DFT results

| Formula | Symmetry | Method | Result |
|---|---|---|---|
| BaCaTe2 | R-3m | GGA-PBEsol | elastic stiffness constant C33 56.40 GPa; elastic stiffness constant C44 28.89 GPa; Poisson's ratio from the Hill-averaged bulk and shear moduli 0.261; polycrystalline P-wave velocity 3.578 km s⁻¹; polycrystalline transverse sound velocity 2.035 km s⁻¹; Debye temperature derived from elastic moduli 203.5 K |
| RuNiCuAl₃ intermetallic | P4mm | HSE | elastic stiffness constant C33 196.0 GPa; elastic stiffness constant C44 106.5 GPa; Poisson's ratio from the Hill-averaged bulk and shear moduli 0.276; polycrystalline P-wave velocity 6.424 km s⁻¹; polycrystalline transverse sound velocity 3.575 km s⁻¹; Debye temperature derived from elastic moduli 506.9 K |
| hafnium cobalt germanide HfCoGe₂ | P4/nmm | GGA-PBEsol | elastic stiffness constant C33 200.9 GPa; elastic stiffness constant C44 103.2 GPa; Poisson's ratio from the Hill-averaged bulk and shear moduli 0.256; polycrystalline P-wave velocity 4.985 km s⁻¹; polycrystalline transverse sound velocity 2.854 km s⁻¹; Debye temperature derived from elastic moduli 380.2 K |
| magnesium yttrium zirconium carbide MgYZr₂C | P4/mmm | GGA-PBEsol | elastic stiffness constant C33 206.4 GPa; elastic stiffness constant C44 61.04 GPa; Drude plasma energy ħω_p averaged over directions 3.538 eV; bare in-plane plasma frequency ωp,ab 3.502 eV; Drude plasma energy ħω_p along the c axis 3.610 eV; mean ρ0 × λ over crystal directions 15.60 10⁻¹⁶ Ω m² |
| Cs₂K₂OI₂ | I4/mmm | GGA-PBEsol | elastic stiffness constant C33 21.71 GPa; elastic stiffness constant C44 1.51 GPa; Poisson's ratio from the Hill-averaged bulk and shear moduli 0.324 |
| B₇AlN₄P₄ | P3m1 | GGA-PBEsol | elastic stiffness constant C33 578.3 GPa; elastic stiffness constant C44 123.1 GPa; Poisson's ratio from the Hill-averaged bulk and shear moduli 0.224; polycrystalline P-wave velocity 11.07 km s⁻¹; polycrystalline transverse sound velocity 6.603 km s⁻¹; Debye temperature derived from elastic moduli 1033 K |
| TiSiO4 | I-4 | GGA-PBEsol | elastic stiffness constant C33 127.5 GPa; elastic stiffness constant C44 32.95 GPa; Poisson's ratio from the Hill-averaged bulk and shear moduli 0.386; polycrystalline P-wave velocity 8.520 km s⁻¹; polycrystalline transverse sound velocity 3.675 km s⁻¹; Debye temperature derived from elastic moduli 450.9 K |
| Ta₃W₅ intermetallic | I4̄m2 | GGA-PBEsol | elastic stiffness constant C33 448.7 GPa; elastic stiffness constant C44 107.2 GPa; Poisson's ratio from the Hill-averaged bulk and shear moduli 0.317; polycrystalline P-wave velocity 4.823 km s⁻¹; polycrystalline transverse sound velocity 2.494 km s⁻¹; Debye temperature derived from elastic moduli 328.1 K |
| Ta2GeC | P63/mmc | HSE | elastic stiffness constant C33 334.2 GPa; elastic stiffness constant C44 199.8 GPa; Poisson's ratio from the Hill-averaged bulk and shear moduli 0.275; polycrystalline P-wave velocity 5.428 km s⁻¹; polycrystalline transverse sound velocity 3.022 km s⁻¹; Debye temperature derived from elastic moduli 415.1 K |
| tantalum nickel silicide TaNi₂Si₃ | P4̄m2 | GGA-PBEsol | elastic stiffness constant C33 280.6 GPa; elastic stiffness constant C44 58.60 GPa; Poisson's ratio from the Hill-averaged bulk and shear moduli 0.321; polycrystalline P-wave velocity 5.844 km s⁻¹; polycrystalline transverse sound velocity 2.998 km s⁻¹; Debye temperature derived from elastic moduli 414.0 K |
| TiMoN | P4/nmm | HSE | elastic stiffness constant C33 517.0 GPa; elastic stiffness constant C44 125.1 GPa; Poisson's ratio from the Hill-averaged bulk and shear moduli 0.268; polycrystalline P-wave velocity 7.955 km s⁻¹; polycrystalline transverse sound velocity 4.476 km s⁻¹; Debye temperature derived from elastic moduli 655.4 K |
| iridium selenide Ir₃Se₈ | R3̄ | r²SCAN | elastic stiffness constant C33 150.4 GPa; elastic stiffness constant C44 81.25 GPa; Poisson's ratio from the Hill-averaged bulk and shear moduli 0.231; polycrystalline P-wave velocity 4.442 km s⁻¹; polycrystalline transverse sound velocity 2.626 km s⁻¹; Debye temperature derived from elastic moduli 319.9 K |